- TaPt5 [No. 65], (100) face, thickness t = 9.8 Å: DFT-r2SCAN DOS near EF (about ±0.2 eV) 0.745 states/eV per atom
- BaIr [P63/mmc], (10-10) surface, 11.3 Å film: DFT-HSE06 DOS near EF (about ±0.2 eV) 0.656 states/eV per atom
- MgAu8Al2 [C2/m], (110) surface, 7.7 Å film: WC (remark: doubtful) DOS near EF (about ±0.2 eV) 0.288 states/eV per atom
- Ta4NbC4 [No. 87]: DFT (LDA) DOS near EF (about ±0.2 eV) 0.356 states/eV per atom
- TiNi2CuAl2 [Amm2], (010) surface, 6.3 Å film: DFT-r2SCAN DOS near EF (about ±0.2 eV) 0.659 states/eV per atom
- Ta12Cr [No. 166], (10-11) face, thickness t = 9.2 Å: r2SCAN+SOC DOS near EF (about ±0.2 eV) 1.047 states/eV per atom
- PdNi2InSb [No. 156], (11-20) face, thickness t = 8.4 Å: HSE12s DOS near EF (about ±0.2 eV) 0.374 states/eV per atom
- cerium monoantimonide (CeSb) [No. 225], (001) face, thickness t = 6.3 Å: PBEsol+SOC DOS near EF (about ±0.2 eV) 4.447 states/eV per atom, maximum local spin moment 0.776 μ_B, maximum on-site orbital magnetic moment (absolute value) 0.760 μ_B
- In4SnTe5 [I4/mmm], (100) surface, 6.6 Å film: DFT-r2SCAN DOS near EF (about ±0.2 eV) 0.378 states/eV per atom
- SrPd2InSn, (100)-oriented film, ~9 Å thick, indexed on the ordered crystal's axes, outermost Sn replaced by Ge: DFT-r2SCAN DOS near EF (about ±0.2 eV) 0.562 states/eV per atom
- La4N2O [No. 166], (11-20) face, thickness t = 3.6 Å: vdW-DF-cx DOS near EF (about ±0.2 eV) 1.108 states/eV per atom
- ordered Mn2Ga0.5Al2.5 [No. 12], (100) face, thickness t = 11.8 Å: DFT-PBEsol DOS near EF (about ±0.2 eV) 0.801 states/eV per atom, spin polarisation near the Fermi level -13.31 %, maximum local spin moment 2.987 μ_B
- MnPdAl2 [No. 123], (110) face, thickness t = 6.0 Å: DFT-r2SCAN DOS near EF (about ±0.2 eV) 0.520 states/eV per atom, spin polarisation near the Fermi level -35.90 %, maximum local spin moment 3.568 μ_B
- Ra2SrPtO6 [No. 225]: DFT-PBEsol DOS near EF (about ±0.2 eV) 0.998 states/eV per atom, isotropic shear modulus μ (Hill approximation) 44.81 GPa, VRH-averaged elastic modulus E 118.5 GPa, elastic tensor component C11 226.4 GPa, elastic tensor component C12 53.23 GPa, elastic tensor component C44 27.88 GPa
- Co2Al3 [No. 139]: DFT-PBEsol DOS near EF (about ±0.2 eV) 0.414 states/eV per atom, spin polarisation near the Fermi level 8.08 %, isotropic shear modulus μ (Hill approximation) 87.52 GPa, VRH-averaged elastic modulus E 222.2 GPa, elastic tensor component C11 239.2 GPa, elastic tensor component C12 134.5 GPa
- tin monoarsenide (SnAs) [No. 107]: DFT-HSE06 DOS near EF (about ±0.2 eV) 0.225 states/eV per atom, mean Fermi velocity ⟨vF⟩ 15.54 10⁵ m/s
- Ta2Pd [No. 69], (110) face, thickness t = 13.8 Å: optB88-vdW DOS near EF (about ±0.2 eV) 0.828 states/eV per atom
- TiV2N [No. 129], (100) face, thickness t = 6.0 Å: DFT-PBEsol DOS near EF (about ±0.2 eV) 1.133 states/eV per atom
- Au3SnSb2 [No. 139], (100) face, thickness t = 6.0 Å: DFT-r2SCAN DOS near EF (about ±0.2 eV) 0.532 states/eV per atom
- BaZnSn [No. 194], (11-20) face, thickness t = 7.0 Å: r2SCAN+SOC DOS near EF (about ±0.2 eV) 0.497 states/eV per atom
- Y2ScCu3 [P4/mmm], (101) surface, 6.4 Å film: DFT-r2SCAN DOS near EF (about ±0.2 eV) 0.998 states/eV per atom
- Ti2RuAu [No. 123], (110) face, thickness t = 8.6 Å: r2SCAN+SOC DOS near EF (about ±0.2 eV) 0.935 states/eV per atom
- nickel monotelluride (NiTe) [No. 160]: DFT (LDA) DOS near EF (about ±0.2 eV) 0.677 states/eV per atom, mean Fermi velocity ⟨vF⟩ 4.844 10⁵ m/s
- Cr2Al3 [No. 213], (110) face, thickness t = 9.1 Å: DFT-HSE06 DOS near EF (about ±0.2 eV) 0.428 states/eV per atom